Calculated properties

clean TiN(100) surface, N atom (in C2H6N; bonded to 2 C, and to Ti of the surface) of the adsorbed product of the step HfCp(NMe2)3 → Hf(C5H5)(NMe2)2* + NMe2*, surface coverage 0.86 nm⁻²
functional: r2SCAN ΔSCF on r2SCAN+rVV10 geometries
remark: its lab check passed, but had no case like this; the program warned about the relaxation's electronic state; the product may have lower forms
initial-state contribution to the substrate-referenced nitrogen 1s binding-energy shift: -0.30 eV

Ru(0001)-(2×2) with 0.25 ML of O in hcp sites, N atom (bonded to 2 C and Zr; one of 2 alike) of intact adsorbed Zr(NMe2)4, surface coverage 0.99 nm⁻²
functional: r2SCAN ΔSCF on r2SCAN+rVV10 geometries
remark: not checked against measurements
initial-state part of the N 1s shift (relative to N bonded to 2 C and Zr in gaseous Zr(NMe2)4, after adding the adsorbate-free surface's work function): 1.64 eV